Calculated properties

Formula & Space group & Case & Functional & Remark & Result & measured \\
\hline
Sc$_{2}$CF$_{2}$ & R$\bar{3}$m & sheared by +2.25% between the [11$\bar{2}$0] and [0001] axes & r2SCAN+D3(BJ) & doubtful & average electron effective mass 0.68 m0 & - \\
L12 Ni$_{3}$Ge & Pm$\bar{3}$m & - & r2SCAN+rVV10 & doubtful: it includes the strain energy of another functional's geometry & enthalpy of formation -0.26 eV/atom & formation enthalpy = -117 kJ/mol \\